According to r²SCAN, against HSE06's band edges, the Cd interstitial in O12Ti3W2 (#60) has a deepest defect level measured from the nearest band edge of 0.36 eV.

According to r²SCAN, against HSE06's band edges, a substitutional Be impurity at the B site in calcite-type BInO3 has a deepest defect level measured from the nearest band edge of 1.53 eV and an acceptor transition level of the dopant relative to the valence-band maximum of 1.53 eV.

At the r²SCAN, against HSE06's band edges level, a substitutional Li impurity at the Zn site in ordered Mg0.25Zn0.75Te (#121) shows a deepest defect level measured from the nearest band edge of 0.14 eV and an acceptor transition level of the dopant relative to the valence-band maximum of 0.14 eV.

According to r²SCAN+rVV10, against HSE06's band edges, the Al interstitial in As2SeTe2 (#166) (remark: relaxed again to a volume 8% larger than its try's) has a deepest defect level measured from the nearest band edge of 0.21 eV.

At the r²SCAN+rVV10, against HSE06's band edges level, a substitutional P impurity at the S site in BaNd2S4 (#62) (remark: 4f levels left out) shows a deepest defect level measured from the nearest band edge of 0.97 eV, a donor ionization energy of 1.49 eV and an acceptor transition level of the dopant relative to the valence-band maximum of 0.97 eV.

At the r²SCAN+rVV10, against HSE06's band edges level, a substitutional Sn impurity at the Sb site in S2Sb (#12) shows a deepest defect level measured from the nearest band edge of 0.30 eV, a donor ionization energy of 1.42 eV and an acceptor transition level of the dopant relative to the valence-band maximum of 0.30 eV.

At the r²SCAN, against HSE06's band edges level, the Al interstitial in BaO11Ti5 (#14) shows a deepest defect level measured from the nearest band edge of 0.59 eV.

According to r²SCAN, against HSE06's band edges, a substitutional Li impurity at the Ga site in ordered Ga0.75Al0.25P (#121) has a deepest defect level measured from the nearest band edge of 0.82 eV.

At the r²SCAN+rVV10, against HSE06's band edges level, the H interstitial in Ag2HgSe4Si (#121) shows a deepest defect level measured from the nearest band edge of 0.02 eV, a donor ionization energy of 0.02 eV, an acceptor ionisation energy (EA − EV) of 0.91 eV and an E_f(H_i⁺, EF = E_VBM) of 0.64 eV.

At the r²SCAN, against HSE06's band edges level, the Al interstitial in ordered ZnSn0.5Si0.5P2 (#82) shows a deepest defect level measured from the nearest band edge of 0.87 eV.

According to r²SCAN+rVV10, against HSE06's band edges, Sb on Te's site in MgCd3Te4 (Amm2) has a deepest defect level measured from the nearest band edge of 0.62 eV, an acceptor ionisation energy (EA − EV) of 0.62 eV, a classical carrier capture barrier ΔEb of 0.80 eV and a peak position of the acceptor luminescence band of 0.99 eV.

According to r²SCAN+rVV10, against HSE06's band edges, interstitial H in Cu2MgSiS4 (Pmn21) has a deepest defect level measured from the nearest band edge of 1.19 eV, a donor ionization energy of 1.91 eV, an acceptor ionisation energy (EA − EV) of 1.19 eV and an E_f(H_i⁺, EF = E_VBM) of 0.88 eV.